crystal	space group	theory	calculated band gap [eV]
Na2SiAs2	Ibam	HSE	1.3